First-principles data

| Compound | Space group | Functional | Remark | Mixing enthalpy with respect to I-4 HgZn4STe4 and I-4 HgCd4STe4 [meV/atom] |
|---|---|---|---|---|
| HgZnCd3STe4 | P1 | r²SCANh | doubtful: it includes the strain energy of another functional's geometry | 1.911 |